Computed values

rutile SnO2 (P42/mnm), Hg on Sn's site, charge 0, spin 1, about D2h symmetry, nucleus: Sn with 6 O at 2.05 to 2.07 Å, 3.75 Å from the atom with the most spin, mean of 4 alike / r2SCAN on HSE06 geometries (remark: the isotropic part lacks core polarization) / ¹¹⁹Sn isotropic hyperfine parameter 47.8 MHz / anisotropic ¹¹⁹Sn hyperfine coupling constant b (A∥ = a + 2b) -1.43 MHz